Within HSE06 hybrid DFT, Mo3Si4 in I4/mmm, tetragonal is found to have a density of states within about 0.4 eV of the Fermi energy of 0.214 states/eV per atom.